Calculated properties

[GW (G0W0 from r2SCAN)] AlInO₂ in Cm, No. 8: theoretical lowest direct band-gap energy E_dir = 1.625 eV
[DFT (PBEsol)] RhCaSi in P4/nmm, No. 129: lowest q = 0 optical phonon frequency ν_opt (minus sign if imaginary) = 163.2 cm-1, ρab (phonon-limited, 300 K) = 18.00 μΩ·cm, c-axis resistivity due to electron-phonon scattering at 300 K = 18.11 μΩ·cm, total EPC strength λ = 0.236, conduction-electron mean free path at 300 K = 9.774 nm
[SevenNet-0 (machine-learned potential)] KBaBO3 in C2/m: cell volume per atom = 16.1 Å^3/atom
[PET-OMAD-S+D3(BJ) (machine-learned potential)] Ga₂TeSe in P-6m2, No. 187, +1.2% uniaxial strain along [11-20]: lowest q = 0 optical phonon frequency ν_opt (minus sign if imaginary) = 25.67 cm-1